DFT results

We ran r2SCAN-D4//ωB97X-D3(BJ) on gaseous Mn(NH2)(CO)3 (name: amidotricarbonylmanganese) and found that its singlet-to-triplet electronic energy change is 0.67 eV.

When gaseous CoCp(CO)(SMe2) (name: carbonyl(cyclopentadienyl)(dimethyl sulfide)cobalt) is calculated with B2GP-PLYP-D3(BJ)//ωB97X-D3(BJ) (remark: a ground state's spin is unsure), the singlet-to-triplet electronic energy change is 1.67 eV.